crystal; method; remark; zero-frequency dielectric constant
amorphous Si89B11 oxide; r²SCAN; a learned potential made the glass; 3.63
a-HfAlLaTiOx (Hf:Al:La:Ti = 33:25:23:19); r²SCAN; a learned potential made the glass; 19.2
a-AlPSiOx (Al:P:Si = 64:27:9); r²SCAN; a learned potential made the glass; 5.55
a-In-Ga-Sn-O (cation ratio In:Ga:Sn = 41:39:20); r²SCAN; a learned potential made the glass; 13.4
a-Si-Ca-O-N (cation ratio Si:Ca = 91:9, N/(N+O) = 0.29); r²SCAN; a learned potential made the glass; 5.86
a-SiSrOx (Si:Sr = 61:39); r²SCAN; a learned potential made the glass; 8.39
amorphous Si55B32La13 oxynitride with 28% N; r²SCAN; a learned potential made the glass; 7.35
a-Si-Al-B-La-O-N (cation ratio Si:Al:B:La = 31:29:29:11, N/(N+O) = 0.48); r²SCAN; a learned potential made the glass; 8.81
a-YZrTaOx (Y:Zr:Ta = 45:34:21); r²SCAN; a learned potential made the glass; 21.5
a-Si-Mg-O-N (cation ratio Si:Mg = 63:37, N/(N+O) = 0.55); r²SCAN; a learned potential made the glass; 9.05
amorphous Ti50La26Ge24 oxide; r²SCAN; a learned potential made the glass; 19.9
a-HfAlSiOx (Hf:Al:Si = 55:33:12); r²SCAN; a learned potential made the glass; 13.3
amorphous Sn50Zn50 oxide; r²SCAN; a learned potential made the glass; 14.2
amorphous Hf54Si35La11 oxide; r²SCAN; a learned potential made the glass; 13.1
a-AlBaSiLaOx (Al:Ba:Si:La = 38:24:21:17); r²SCAN; a learned potential made the glass; 11.8
a-Hf-O-N (N/(N+O) = 0.08); r²SCAN; a learned potential made the glass; 20.8